Computed values

crystal & space group & case & functional & remark & result & observed \\
\hline
ordered Sc₀.₇₅In₀.₂₅N & Pmmm & neutral vacant indium site, 32-atom host supercell & r²SCAN & doubtful: the moment doesn't fit the electron count, so bands are partly filled on this k-mesh & total spin moment per cell 2.464 μB; maximum spin magnetic moment on a single atom 0.254 μB & - \\
Si8 Ta1 W3 & P4/mmm & molybdenum replacing tungsten (site 2 of 2), 1 out of 6 & optB88-vdW & doubtful: it includes the strain energy of another functional's geometry & ΔE_sub -0.36 eV & - \\
Eu1 La1 O8 P1 V1 & I-4m2 & - & GGA-PBEsol & - & volume per atom 13.8 Å^3/atom & - \\
Mo1 Nb1 Te4 & P-6m2 & - & rev-vdW-DF2 & - & density of states within about 0.4 eV of the Fermi energy 0.464 states/eV per atom & - \\
ordered InSb₀.₅As₀.₅ & P-4m2 & - & GGA-PBE & doubtful: it includes the strain energy of another functional's geometry & enthalpy of mixing ΔH_mix from the F-43m end members InAs and InSb 21.07 meV atom⁻¹ & - \\
ThCr2Si2-type YIr₂Si₂ & - & (100) surface plane, 10.0 Å slab & PET-OMat-S (machine-learned potential) & - & E_surf 1.98 J m⁻² & - \\
diamond cubic Si & Fd-3m & (110) surface, 15.5 Å film, hydrogen-capped & HSE06@PBE & - & computed minimum direct band gap 1.513 eV & bulk Si (Fd-3m): smallest direct gap 3.45 eV (low temperature) \\
Hf1 O12 Si3 Zr2 & P2 & - & revPBE & doubtful: it includes the strain energy of another functional's geometry & enthalpy of mixing ΔH_mix from the P2 end members HfSiO₄ and ZrSiO₄ -0.938 meV atom⁻¹ & - \\
SiGe & P3m1 & - & GFN1-xTB (tight binding) & - & computed largest energy gap near the Fermi level 0.231 eV; computed energy gap between occupied and unoccupied states 0.231 eV & Si0.5Ge0.5 (alloy, amorphous): optical gap 1.45 eV (film, hydrogenated a-Si,Ge:H, about 50 at.% Ge, glow discharge, Tauc plot) \\
PbFCl-type YOCl & - & (100) surface plane, 3.9 Å slab & DFT-LDA & - & IP 7.37 eV & - \\
ordered CdSe₀.₅Te₀.₅ & R3m & neutral tellurium on the selenium site, 28-atom host supercell & vdW-DF & - & computed largest energy gap near the Fermi level 0.445 eV; computed energy gap between occupied and unoccupied states 0.445 eV & - \\
Cu1 Sb1 Sr1 & P6₃/mmc & (11-20) surface plane, 8.9 Å slab & GGA-PBEsol & - & electron affinity 2.92 eV & - \\
Al1 B2 N4 Sc1 & Pm & - & GGA-PBE & - & orientationally averaged electronic relative permittivity εr,∞ 5.995; n_avg (long-wavelength limit, mean over directions) 2.449 & - \\
In1 P1 & - & - & GGA-PBE & - & K0 60 GPa & bulk modulus 71.1 GPa (zincblende, ultrasonic) \\
Al1 B2 Ga1 N6 Sc2 & Cm & - & GGA-PBE & - & volume per atom 10.5 Å^3/atom & - \\
GeSi3 & Pmc21 & In substituting for Ge, 1 in 8 & r²SCAN & - & a-axis lattice constant 3.861 angstrom; lattice parameter b 6.739 angstrom; length of lattice vector c 6.448 angstrom; average of the 4 shortest interatomic distances from the doping site 2.542 angstrom; change in cell volume per atom 1.428 % & - \\
C2 Nb1 Zr1 & R-3m & (11-20) surface plane, 8.0 Å slab & MACE-MPA-0 (machine-learned potential) & - & E_surf 2.86 J m⁻² & - \\
WMoSi4 & Cmmm & (010) surface, 11.7 Å film & GGA-PBEsol & - & vacuum work function 4.49 eV & - \\
Ag1 Bi2 I8 Li1 & C2/m & - & r²SCAN & doubtful & effective mass of electrons 0.39 m0 & - \\
Pb3 S3 Se1 Sn3 Te2 & Cm & - & r2SCAN+rVV10 & - & computed band gap Eg 0.30 eV & - \\
VWSi4 & Cmmm & (010) surface, 3.9 Å film & LDA (VWN) & doubtful: it includes the strain energy of another functional's geometry & E_surf 2.59 J m⁻² & - \\
Ge1 Ni1 Pd1 Si1 & Pmn2₁ & aluminum replacing germanium, 1 out of 8 & r²SCAN & - & density of states within about 0.4 eV of the Fermi energy 0.266 states/eV per atom & - \\
Al1 As2 Ga2 P1 & I-4m2 & (100) surface plane, 7.9 Å slab & HSE06@PBE & - & computed band gap Eg 1.75 eV & - \\
Ag3 In1 & P-6m2 & (11-20) surface plane, 6.1 Å slab & PET-MAD-S 1.6 (machine-learned potential) & - & E_surf 0.74 J m⁻² & - \\
Al2 Ga2 Pt1 Zn1 & R3m & (010) surface plane, 6.3 Å slab & SevenNet-l3i5 (machine-learned potential) & - & E_surf 0.93 J m⁻² & - \\
Ga2 In2 Se3 Te1 & P3m1 & phosphorus replacing selenium (site 3 of 3), 16.7% P doping & PBE+D3(BJ) & - & a-axis lattice constant 3.949 angstrom; length of lattice vector c 16.14 angstrom; average of the 3 shortest interatomic distances from the doping site 2.533 angstrom; change in cell volume per atom -3.101 % & - \\
Be1 Mn1 V1 & Ama2 & (010) surface plane, 3.9 Å slab & GGA-PBEsol & - & vacuum work function 4.16 eV & - \\
C2 N3 Nb4 V1 & P-6m2 & titanium replacing vanadium, 1 out of 4 & SevenNet-0 (machine-learned potential) & - & ΔE_sub -0.57 eV & - \\
Cs2 I6 Zr1 & Fm-3m & (111) surface plane, 6.7 Å slab & PET-OMat-S (machine-learned potential) & - & E_surf 0.02 J m⁻² & - \\
ordered TiGe₀.₅Si₁.₅ & P2/c & (001) surface plane, 8.6 Å slab & GGA-PBEsol & - & density of states within about 0.2 eV of the Fermi energy 0.700 states/eV per atom & - \\
ordered Ge₀.₅Si₂.₅C & R3m & - & PBE+D3(BJ) & - & computed band gap Eg 0.00 eV & - \\
C2 Ta1 V1 & R-3m & lead replacing tantalum, 1 out of 7 & DFT-LDA & doubtful: it includes the strain energy of another functional's geometry & ΔE_sub 8.99 eV & - \\